[DFT-LDA] GeSe2 in P-3m1: DOS within ~0.4 eV of EF = 0.331 states/eV per atom
[DFT (r2SCAN)] RuRh2CoAl4 in P4mm, (110) surface plane, film thickness 8.3 Å: calculated bandgap energy = 0.00 eV
[r²SCAN+D3(BJ)-ATM] orthorhombic InS: E_form = -0.76 eV atom⁻¹; vs measured: formation enthalpy = -133.9 kJ/mol (298 K)
[WC] LiBC5 in Amm2, neutral N_i, 28-site supercell: DOS within ~0.4 eV of EF = 0.108 states/eV per atom